{"compound": "molybdenite (MoS2)", "space_group": "P6_3/mmc", "system": "Ti_Mo–F_S complex, 2H polytype, at the measured lattice, charge -1, atom: Ti with 1 F at 2.17 Å and 5 S at 2.39 to 2.40 Å, part of the defect", "method": "r2SCAN", "Ti Bader charge q (ground state) [e]": 1.65}
{"compound": "Ti_i in amorphous Si3N4", "system": "charge +3 e, most stable site in each amorphous cell, cell-averaged", "method": "r2SCAN", "remark": "a learned potential made the glass; the guest binds to a flaw of the glass in some cells", "net atomic charge of Ti from Bader analysis [e]": 1.87, "total magnetization [μB]": 1}